Q: What does DFT-PBEsol give for CaAg2CrO5 (I4/mcm)?
A: The magnetic moment per atom is 0.00 Bohr magnetons per atom.

Q: What does HSEsol give for orthorhombic VBiCa₂O₆ (#36)?
A: The magnetic moment per atom is 0.00 Bohr magnetons per atom.